{"compound": "Pt5AgSi", "space_group": "P4/mmm", "method": "LDA+SOC", "density of states within about 0.2 eV of the Fermi level [states/eV per atom]": 0.713}
{"compound": "Co2Ni2Cu3", "space_group": "Imm2", "method": "DFT (PBEsol)", "formation energy [eV/atom]": 0.1}